Simulation summary

- BaSe2 in C2/c: derived from diffusion Monte Carlo on cohesion (with LDA's fixed nodes, against r2SCAN+rVV10) decrease in cohesive energy E_coh with diffusion Monte Carlo (DMC) 0.17 eV atom⁻¹
- BaMg2Sb2 in P-3m1: derived from diffusion Monte Carlo on cohesion (with LDA's fixed nodes, against r2SCAN) decrease in cohesive energy E_coh with diffusion Monte Carlo (DMC) 0.09 eV atom⁻¹
- 1T-ZrS2 in P-3m1: derived from diffusion Monte Carlo on cohesion (with LDA's fixed nodes, against r2SCAN+rVV10) decrease in cohesive energy E_coh with diffusion Monte Carlo (DMC) 0.14 eV atom⁻¹
- cubic barium zirconate: derived from diffusion Monte Carlo on cohesion (with LDA's fixed nodes, against r2SCAN) decrease in cohesive energy E_coh with diffusion Monte Carlo (DMC) 0.00 eV atom⁻¹
- tetragonal ClF5 (chlorine pentafluoride) in I4: derived from diffusion Monte Carlo on cohesion (with LDA's fixed nodes, against r2SCAN+rVV10) decrease in cohesive energy E_coh with diffusion Monte Carlo (DMC) 0.37 eV atom⁻¹
- CdI2-type magnesium iodide: derived from diffusion Monte Carlo on cohesion (with LDA's fixed nodes, against r2SCAN+rVV10) decrease in cohesive energy E_coh with diffusion Monte Carlo (DMC) 0.10 eV atom⁻¹
- CaF2 in Fm-3m: derived from diffusion Monte Carlo on cohesion (with LDA's fixed nodes, against r2SCAN+rVV10) decrease in cohesive energy E_coh with diffusion Monte Carlo (DMC) 0.19 eV atom⁻¹
- AsSeI in C2: derived from diffusion Monte Carlo on cohesion (with LDA's fixed nodes, against r2SCAN+rVV10) decrease in cohesive energy E_coh with diffusion Monte Carlo (DMC) 0.20 eV atom⁻¹